First-principles data

PBE predicts that InGa$_{2}$BN$_{4}$ in Cm has a computed lowest direct bandgap of 1.124 eV.